DFT results

At the DFT-HSE06 level, the (0001) surface of Pt2Te (space group P63/mmc) (film thickness 8.7 Å) shows a density of electronic states g(E) within roughly 0.2 eV on either side of the Fermi level of 0.392 states/eV per atom.
According to DFT-HSE06, the (10-11) surface of Sc4HfN4 (space group R-3m) (film thickness 8.2 Å) has a calculated bandgap of 0.00 eV.
According to DFT-PBEsol, a neutral Sn-on-S antisite (site 2 of 5) in Hf2Sn2S5Se3 (space group Pm) (24-atom cell, from the pure elements) (remark: doubtful: it includes the strain energy of another functional's geometry) has a ΔEf of 3.18 eV.
According to r²SCAN+D3(BJ), a neutral In vacancy (V_In) (site 2 of 7) in In7GaSe4S4 (space group P1) (32-atom supercell, referenced to the pure elements) (remark: doubtful: it includes the strain energy of another functional's geometry) has a ΔEf of 2.85 eV.
According to r²SCAN+rVV10, Se-site C (C_Se) in orthorhombic GeSe (1 out of 16) has a ΔE_sub of 3.90 eV.
At the PBEsol+DMFT level, the (11-20) surface of HCoOCl (space group P63mc) (film thickness 6.6 Å) shows a maximum long-time d-shell magnetic moment in the paramagnetic phase of 2.898 Bohr magnetons and a largest instantaneous d-shell magnetic moment of 2.917 Bohr magnetons.
At the r²SCAN+rVV10 level, Pb substituting for Ge in BaMnGa2Ge (space group P2/m) (1 in 6) (remark: doubtful: the run may have ended in a false, metastable or unconverged electronic or spin state) shows a density of electronic states g(E) within roughly 0.4 eV on either side of the Fermi level of 0.463 states/eV per atom, a near-EF spin polarization of 25.57 %, a net spin magnetic moment per cell of 11.11 Bohr magnetons and a highest spin moment of any atom of 2.684 Bohr magnetons.
At the rev-vdW-DF2 level, Ga3Al3N5Sb (space group P3m1) shows a density of electronic states g(E) within roughly 0.4 eV on either side of the Fermi level of 0.103 states/eV per atom.